Computed values

Task: estimate the GFN1-xTB (tight binding) result for CoMo2S4 (space group C2/m).
Answer: density of states within about 0.2 eV of the Fermi energy 0.753 states/eV per atom

Task: estimate the DFT (PBEsol) result for HfNiGe2 (space group Pmn21).
Answer: density of states within about 0.2 eV of the Fermi energy 0.383 states/eV per atom

Q: What does DFT (PBE) give for C3HfTaW (space group Imm2)?
A: The density of states within about 0.2 eV of the Fermi energy is 0.342 states/eV per atom, the direction-averaged Drude plasma frequency is 6.263 eV and the (ρλ)_avg over directions is 9.147 10⁻¹⁶ Ω m².

Q: What does WC give for hcp lead?
A: The density of states within about 0.2 eV of the Fermi energy is 0.524 states/eV per atom and the ⟨vF⟩ is 11.96 10⁵ m/s.

Q: What does DFT (PBEsol) give for CdHg2Se4Sn (space group Pmmm) (-3% biaxial strain in the (001) plane) (remark: doubtful: the k-mesh, or the interpolation on it, may be too coarse)?
A: The density of states within about 0.2 eV of the Fermi energy is 0.218 states/eV per atom.

Q: What does DFT (PBEsol) give for Nb3Si4Zr (space group Pmm2)?
A: The density of states within about 0.2 eV of the Fermi energy is 0.485 states/eV per atom.

Task: estimate the DFT (PBE) result for ordered W0.5Mo0.5 (space group R-3m).
Answer: density of states within about 0.2 eV of the Fermi energy 0.798 states/eV per atom, ⟨vF⟩ 6.595 10⁵ m/s and structural energy difference relative to the Cmmm form 393.3 meV per atom

Task: estimate the DFT-LDA result for ReMoS2Se2 (space group P3m1).
Answer: density of states within about 0.2 eV of the Fermi energy 0.453 states/eV per atom

Task: estimate the DFT (PBEsol) result for Ge2LuMgSc (space group Cmmm) (on the lattice of MgCeLuGe2).
Answer: density of states within about 0.2 eV of the Fermi energy 0.320 states/eV per atom

Q: What does WC give for mercury(I) oxide (space group Pn-3m) (remark: doubtful)?
A: The density of states within about 0.2 eV of the Fermi energy is 0.221 states/eV per atom.

Task: estimate the DFT (PBE) result for CaPt5 (space group P6/mmm).
Answer: density of states within about 0.2 eV of the Fermi energy 0.573 states/eV per atom

Task: estimate the WC result for CrFeZn2 (space group P4/mmm) (remark: not the ground state).
Answer: density of states within about 0.2 eV of the Fermi energy 0.764 states/eV per atom, ⟨vF⟩ 2.381 10⁵ m/s, spin polarization near the Fermi level -28.27 % and largest on-site spin moment 2.778 μB